| Formula | Symmetry | Functional | Mean distance from the N site to its 6 nearest neighbours [Å] |
|---|---|---|---|
| GaAl6N3As4 | C2/m | GGA-PBEsol | 2.181 |
| MoNAs | C2/m | r²SCAN | 2.329 |